compound  case  functional  remark  result
bare TiN(100)  C atom (in C4H10N; bonded to 3 H and C; one of 3 alike) of the adsorbed product of the step SiH2(NHtBu)2 → SiH2(NHtBu)* + NHtBu*, coverage 0.86 per nm²  r2SCAN ΔSCF on r2SCAN+rVV10 geometries  its lab check passed, but had no case like this; the program warned about the relaxation's electronic state; the product may have lower forms; the hole is probably overscreened in this small cell  C 1s BE (vs. E_F, one-point calibration to experiment) 285.95 eV
rearranged configuration of a-SiO2 with free surface OH after HF adsorption at 5.5 molecules/nm²  1.45 nm² surface cell  r2SCAN+rVV10  a rebuilt layer, which a real surface needn't reach; one patch of a glass that a learned potential made  E_LUMO − E_vac for the upper half of the slab -2.40 eV
uncovered (110) face of molybdenum  band of the C-O stretch of O bonded to C and Mo (one mode per cell) at the reacting site after the step W(CO)6 → W(CO)5* + CO*, cell area 1.1 nm²  DFT (PBEsol)  such values missed their lab check in r2SCAN+rVV10; the product may have lower forms  ω_harm 1241 cm⁻¹
a regular Si-Si bond with added O near the interface of Si4O5N2 on Si(001)  0.1 Å into the amorphous Si4O5N2 from interface 2  HSE06 hybrid DFT  one site in one model; one charge is only metastable; the defect moves or rebonds away from this site; this method missed its lab check  thermodynamic transition level ε(+2/0) relative to the Si valence band maximum -0.45 eV; thermodynamic transition level ε(+1/0) relative to the Si valence band maximum -1.00 eV